Computed values

1. B5P2AsSb2 in C2, Bi substituting for Sb, 1 in 8: HSE (remark: doubtful: the cell isn't fully relaxed) substitution energy 1.1 eV
2. Ag₃NO₃Se in R3c, no. 161, Sb_Ag, 1/12 substitution: r²SCAN substitution energy 0.9 eV